tetragonal KCu2O2 (I41/amd, #141) | DFT (r2SCAN) | formation energy per atom -0.9 eV per atom
tetragonal Sc2AsP (I41/amd, #141) | DFT (r2SCAN) | formation energy per atom -1.6 eV per atom
rhombohedral CaCd2ZnO4 (R-3m, #166) | DFT (r2SCAN) | formation energy per atom -1.8 eV per atom
rhombohedral Ni9Pt7 (R-3m, #166) | DFT (r2SCAN) | formation energy per atom -0.1 eV per atom
monoclinic Ce8BiTh3O24 (P2/m, #10) | DFT (r2SCAN) | formation energy per atom -3.6 eV per atom
cubic SrTi2Al20 (Fd-3m, #227) | DFT (r2SCAN) | formation energy per atom -0.2 eV per atom
tetragonal Zr3AuGa (P42nm, #102) | DFT (r2SCAN) | formation energy per atom -0.5 eV per atom
orthorhombic Y2Mn2B7C (Pmc21, #26) | DFT (r2SCAN) | formation energy per atom -0.6 eV per atom